Computed values

Q: What does r2SCAN meta-GGA give for rhombohedral Al5N2As3 in No. 160?
A: The N(E) within ~0.2 eV of EF is 0.056 states/eV per atom.

Q: What does PET-OMat-S+D3(BJ) (machine-learned potential) give for CsRbCd2As2 in P-3m1?
A: The V/N is 33.3 Å³/atom.